formula & symmetry & theory & bulk modulus B [GPa] \\
\hline
CaCu2Si2N & I4/mmm & DFT-HSE06 & 105 \\
InGa2AlSb2As2 & Amm2 & DFT-PBEsol & 56 \\
CsYIn2I6 & R3 & DFT-PBEsol & 11 \\
SnPt3Te8 & C2/m & rVV10 & 49 \\
Ti3Mo5 & C2 & PET-OMAD-S (machine-learned potential) & 190 \\
In3Al3P2Sb4 & P3m1 & DFT-PBEsol & 54 \\
Pb4SSe2Te & Cmmm & DFT-r2SCAN & 50 \\
NaLu2NbO6 & R3 & DFT-PBEsol & 109 \\